Calculated properties

Br atom transfer from adsorbed SiBr3 to the Si-terminated TaSi2(10-12) surface, leaving SiBr2* by RPBE//rev-vdW-DF2 (remark: not checked against measurements) -> reaction energy with each species adsorbed separately -0.25 eV
the gas-phase dissociative electron attachment e⁻ + SiHClBr2 → SiClBr2⁻ + H by B2GP-PLYP-D3(BJ)//ωB97X-D3(BJ) (remark: not checked against measurements) -> thermochemical threshold E_th(0 K) 0.70 eV
HfS2 (top)/ZrS2 (bottom) bilayer with antiparallel alignment and AbC BaC stacking, stacking written from the bottom layer up, anion sites capitalized, lattice mismatch fully accommodated by strain by HSE06-D3(BJ) on r2SCAN+rVV10 geometries (remark: not checked against measurements) -> potential step ΔV (upper minus lower vacuum) -11.5 mV
an α-In2Se3-type monolayer of Ga2S3 at the transition state of uniform reversal with its dipole opposite to the polar form's, the polar form is taken with its fourfold metal below and sixfold above, in an applied vertical field D/ε0, positive upward, atoms held fixed by DFT (LDA) (remark: not checked against measurements) -> energy relative to the polar phase under an electric field of 2 V/nm 109.71 meV per 5-atom cell
reaction Ta(N(CH3)2)3(NH2)* → Ta(N(CH3)2)3(NH)* + H* on N-terminated ε-TaN(10-11) by harmonic transition-state theory on optB88-vdW//rev-vdW-DF2 (remark: the same calculation in rev-vdW-DF2 missed its lab check on barriers) -> log₁₀ of the forward rate constant k_f (s⁻¹) at 200 °C 5.4, log₁₀ of the forward rate constant k_f (s⁻¹) at 300 °C 6.8, log₁₀ of the forward rate constant k_f (s⁻¹) at 400 °C 7.8, log10(k_rev/s⁻¹) at 300 °C, per site at unit coverages -6.7
removal of one iodine atom from an isolated SiH2I molecule to leave SiH2 by ωB97M-V//ωB97X-D3(BJ) (remark: not checked against measurements) -> bond strength (BDE, 0 K) 2.09 eV
gas-phase reaction CH2CHCHCO → CH2CHCH + CO by RPBE//PBE0-D3(BJ) (remark: not checked against measurements; a species has a lower, rearranged form) -> Δ_rH(298 K) 276.1 kJ/mol
amorphous In-Ga-Zn oxide (In:Ga:Zn = 2:1:1), O atom (neighbours Ga at 1.90 Å (which has 3 O), Zn at 2.02 Å (4 O), In at 2.21 Å (6 O), In at 2.22 Å (6 O); 2.51 Å from the defect) at an O vacancy (charge +1; the missing O was bonded to 1 In and 2 Ga; nearest metals Ga at 1.8 Å, In at 2.0 Å, Ga at 2.2 Å, Zn at 3.4 Å and In at 3.6 Å) by LAK on r2SCAN geometries (remark: not checked against measurements; a learned potential made the glass; this form is never the stable one in HSE06) -> oxygen-17 isotropic hyperfine coupling (HFC) -46.2 MHz, smallest-magnitude principal value of the ¹⁷O hyperfine tensor -37.9 MHz, intermediate-magnitude principal value of the ¹⁷O hyperfine tensor -38.2 MHz, largest-magnitude principal value of the ¹⁷O hyperfine tensor -62.6 MHz
4H-SiC in P63mc, vacancy of C, on the quasi-cubic site of C, net spin 1 μB at charge +1 and 0 μB at charge 0, in a metastable form at charge 0 by DFT (r2SCAN) (remark: this method missed its lab check) -> (0/+) defect level above the top of the valence band 1.46 eV, (0/+) defect level below the bottom of the conduction band 1.15 eV
free-standing (111) slab of polar orthorhombic (Pca21) Hf0.5Zr0.5O2 with 4 cation layers, 4 H2O adsorbed per side and 1 H⁺ moved to the negative side from the positive side for every 45 Å², alternately stacked Hf and Zr planes, polar direction parallel to c by r2SCAN+rVV10 (remark: not checked against measurements) -> surface energy σ (mean of both faces, relative to the crystal and free H2O at 0 K) -0.30 J/m², energy with respect to the bulk monoclinic (P21/c) phase and isolated H2O at 0 K -67.6 meV per cation, polymorph energy of the bulk from which the slab was cut, measured from the monoclinic (P21/c) bulk 38.7 meV per cation, H2O adsorption energy per cell relative to the bare film (negative = favorable) -10.935 eV
amorphous HfO2 with 6.7 F atoms/nm², surface O atom (bonded to 3 Hf; 2.7 Å below the surface's top heavy atom; one of 12 alike) by r2SCAN+rVV10 (remark: one small patch, and a learned potential made the glass; the surface is metastable, as it has a lower form) -> min. O-Hf bond distance 2.05 Å, longest O–Hf bond 2.25 Å
gas-phase reaction Ti(NEt2)(OMe)3 → Ti(NHEt)(OMe)3 + C2H4 by transition-state theory on ωB97M(2)//PBE0-D3(BJ) (remark: not checked against measurements) -> log10 of the high-pressure-limit rate constant in s⁻¹ at 200 °C -17.8, log10 of the high-pressure-limit rate constant in s⁻¹ at 300 °C -12.3, log10 of the high-pressure-limit rate constant in s⁻¹ at 400 °C -8.5
O vacancy with added H near the interface of Al2O3 on GaN(0001), Ga-face (0001) GaN/a-Al2O3 interface 1, 0.8 Å into the Al2O3 by hybrid DFT (HSE06) (remark: one site in one model; a lower structure may be missing; the passivant doesn't stay bonded at the defect; includes a wider rearrangement of the stack; its depth differs with its charge; not checked against measurements) -> H BE w.r.t. isolated atom (Fermi level at GaN VB maximum, positive = bound) 4.25 eV
In adatom on free-standing monolayer 2H-WSe2 by hybrid DFT (HSE06) (remark: such sites, shapes and spins missed their lab check) -> N_↑ − N_↓ (q = +1) 0.0 Bohr magnetons, d_min(In–Se) in charge state +1 3.08 Å, vertical height of In above the outermost atomic layer of the monolayer, charge state +1 2.40 Å, Bader partial charge on the In atom, cell charge +1 0.75 e, N_↑ − N_↓ (q = 0) 1 Bohr magnetons, d_min(In–Se) in charge state 0 3.02 Å
amorphous In-Ga oxide (In:Ga = 3:1), O atom (bonded to 2 In and 2 Ga; 3.54 Å from the defect) at an O vacancy holding one H (charge -1; as H on metal; the missing O was bonded to 3 In and 1 Ga; nearest metals In at 2.1 Å, Ga at 2.2 Å, In at 2.5 Å, In at 2.7 Å and In at 3.7 Å) by DFT (r2SCAN) (remark: not checked against measurements; a learned potential made the glass; it may ionize in a larger cell; metals trap two of the electrons, and in HSE06 such forms are almost never as stable as charge +1; without the cell's charged background, about 0.2 eV higher per unit of positive charge; with the core hole its sign may differ) -> O 1s BE shift (initial state only) vs. mean O BE of the defect-free film -0.26 eV, initial-state ΔBE(O 1s) vs. the same atom without the defect -0.28 eV
the gas-phase dissociation BMe2F → BMe2 + F by PBE0-D3(BJ)//ωB97X-D3(BJ) (remark: not checked against measurements) -> bond strength (BDE, 0 K) 7.11 eV
the reaction MoO2Cl2* + Al* → MoO2Cl* + AlCl* on Mo(111) by optB88-vdW//rev-vdW-DF2 (remark: the same calculation in rev-vdW-DF2 missed its lab check) -> energy barrier measured from the isolated adsorbed reactants 0.52 eV
Ta in Im-3m, Bi on Ta's site at the coherent twin boundary on (112), after sliding sideways from the ideal structure by RPBE on r2SCAN geometries (remark: not checked against measurements; the reference site may not be converged) -> E_seg at the site nearest the fault plane, negative for binding -0.071 eV
atomic Co on a single SnS2 sheet (1T polytype, isolated adatom) by rev-vdW-DF2 (remark: the same calculation in r2SCAN+rVV10 missed its lab check on barriers) -> activation energy for adatom hopping along the easiest direction 1.438 eV
OH-covered β-Ga2O3(010) with 5.8 terminal OH nm⁻² and 5.8 bridging OH nm⁻², band of the bend of OH bonded to two Ga (the 2nd highest in wavenumber of 6 such; 4 modes per cell), 1.4 nm² surface cell by r2SCAN+rVV10 (remark: such values missed their lab check in r2SCAN+rVV10; noisy force constants) -> intensity-weighted mean harmonic frequency 1166 cm⁻¹, harmonic freq. (deuterated, H → D) 867 cm⁻¹
solid Zr(C9H20N3)2Cl2 (C9H20N3 has SMILES CCN=C([N-]C(C)(C)C)N(C)C), type: molecular crystal, space group: P21/c, Z (primitive): 4, model: ordered (actual crystal disordered) by rev-vdW-DF2 -> ρ 1.381 g/cc, cell edge length parallel to the unique axis 12.037 Å
Y:HfO2, monoclinic P21/c, with Y on 6.25% of cation sites, compensating V_O on 1.56% and uncompensated V_O on 1.56% of O sites, 0 GPa, Hf30Y2O62 quasirandom supercell, single configuration by DFT (r2SCAN) (remark: not checked against measurements) -> pseudocubic lattice parameter, shortest axis 5.131 Å, length of the middle pseudocubic axis 5.195 Å, longest pseudocubic lattice parameter 5.304 Å
rock-salt MgO with 4 Be for Mg in 16 formula units, one quasi-random cell, stress-free, space group P1 by DD-PBE0 on r2SCAN+rVV10 geometries (remark: not checked against measurements) -> calculated E_g 7.90 eV
one Ir adatom on freestanding perfect 1H-WSe2 monolayer with the in-plane lattice expanded by 6% biaxially by HSE06+rVV10 on r2SCAN+rVV10 geometries (remark: not checked against measurements; a trap on the path costs more to leave) -> through-sheet diffusion barrier from where the atom lands 0.52 eV
amorphous Ga-Zn-O with Ga:Zn = 1:2, O atom (neighbours Ga at 1.86 Å (which has 3 O), Zn at 1.98 Å (4 O), Zn at 2.08 Å (4 O), Zn at 2.17 Å (4 O); 3.55 Å from the defect) at an O vacancy holding one H (charge 0; as H on metal; the missing O was bonded to 4 Zn; nearest metals Zn at 1.7 Å, Zn at 2.0 Å, Zn at 2.3 Å, Zn at 2.7 Å and Zn at 3.2 Å) by HSE06 on r2SCAN geometries (remark: a learned potential made the glass; it may ionize in a larger cell; this form is never the stable one in HSE06) -> l = 0 component of the spin population in the atom's PAW augmentation sphere 0.006 electrons, atomic p spin population (PAW sphere) 0.058 electrons
fcc Al(100) under a thin melt-quenched TiN layer, layer of 44 atoms per nm², mean of 2 samples, 128 Å² surface cell by DFT (r2SCAN) (remark: not checked against measurements; a learned potential made the layer; so thin a layer can crystallize, which makes the result depend on the cell) -> k∥-conserving fraction of electron reflection 0.21, fraction of electron reflection that is interband 0.11
clean Si(100)-p(2×2) with buckled dimers, reacted AsH3 (split into AsH2 (on Si) and H (on Si)), adsorbed at an areal density of 0.85/nm² by r2SCAN on r2SCAN+rVV10 geometries (remark: other products may be lower) -> adsorbate-induced vacuum level shift relative to the adsorbate-free surface -0.08 eV
amorphous sp²-bonded BN, one HCl molecule, at one cell's lowest site, centred 2.97 Å from the nearest atom of the undisturbed glass, closest contact H to N 2.17 Å by PBE0-D3(BJ) on r2SCAN+rVV10 geometries (remark: not checked against measurements; the glass is a bond-switching model; for the intact gas, which may also react with the glass) -> ΔE_sol (free gas → dissolved state, negative if exothermic) -0.37 eV
N at a subsurface interstitial site of Al(111), N in its lowest-energy position at 2.15–4.3 Å depth, 2.0 atoms nm⁻² by rev-vdW-DF2 -> N vibrational frequency (lowest of three modes, frozen lattice) 549 cm⁻¹, middle of the three vibrational frequencies of N (host atoms fixed) 551 cm⁻¹, vibrational wavenumber of N in the frozen host (highest of its three modes) 572 cm⁻¹
Ca-substituted polar orthorhombic Hf0.5Zr0.5O2 with Ca on 6.25% of cation sites and 3.12% of the O sites vacant to compensate it, (001) film, equibiaxial strain -2%, one SQS realization, cell contents Hf15Zr15Ca2O62 by DFT (LDA) (remark: not checked against measurements) -> mean static relative permittivity at constant strain 23.6, ε_⊥ (static, normal to the film plane, fixed strain) 28.6, ε_∞ (mean) 5.20, static dielectric constant for E ∥ a (long axis), clamped cell 19.7, κ along b (static, fixed strain) 22.3, ε_cc(0) at fixed strain, c being the polar axis 28.6
pristine anatase TiO2(101), C atom (in C3H9Si; bonded to 3 H and Si; one of 3 alike) of the adsorbed product of the step SiMe3(NMe2) → SiMe3* + NMe2*, adsorbed at an areal density of 0.86/nm² by r2SCAN+rVV10 (remark: the product may have lower forms) -> min. C-H bond distance 1.09 Å, longest C–H bond 1.10 Å, C–Si bond length 1.87 Å, height h above the top non-H atom of the adsorbate-free slab 2.1 Å
gaseous MoO2I, 10 Pa partial pressure, N2 buffer gas at 100 Pa by unimolecular rate theory on CCSD(T)//PBE0-D3(BJ) (remark: the same calculation in ωB97M-V missed its lab check on main-group rates; a large T1 diagnostic) -> upper bound on the total one-step unimolecular decomposition rate constant, as log10(k/s⁻¹), at 100 °C -30.6, upper bound on the total one-step unimolecular decomposition rate constant, as log10(k/s⁻¹), at 200 °C -21.6, upper bound on the total one-step unimolecular decomposition rate constant, as log10(k/s⁻¹), at 300 °C -15.8, upper bound on the total one-step unimolecular decomposition rate constant, as log10(k/s⁻¹), at 400 °C -11.8